Calculated properties

| Formula | Case | Method | Atomic-sphere magnetic moment of the W at t = 162.07 fs [Bohr magnetons] | Atomic-sphere magnetic moment of the W at t = 209.6 fs [Bohr magnetons] | Atomic-sphere magnetic moment of the W at t = 264.87 fs [Bohr magnetons] |
|---|---|---|---|---|---|
| initially clean W(110) with 3.5 H atoms added per nm² | recoil ejection of W from the surface, kick along the outward normal to W, 10 W-W and 1 W-H bonds to the surface, 1.06 Å below the highest atom, 0.85 nm² cell at 0 K, one trajectory at 11.21 eV recoil | r²SCAN molecular dynamics | 4.37 | 4.49 | 4.53 |